DFT results

1. LiHf₃Re₂ (P3̄m1, No. 164): r2SCAN, harmonic lowest optical phonon frequency ω_opt(Γ) in r2SCAN (< 0 if imaginary) 106 cm^-1, highest optical phonon frequency at the Gamma point calculated with r2SCAN without LO/TO splitting 426 cm^-1, minimum r2SCAN phonon frequency at cell-doubling zone-boundary points (negative if imaginary) 57 cm^-1, phonon ω_min (r2SCAN, negative if imaginary, else 0) 0 cm^-1, highest phonon frequency calculated with r2SCAN 428 cm^-1, r2SCAN phonon frequency averaged over all modes 170 cm^-1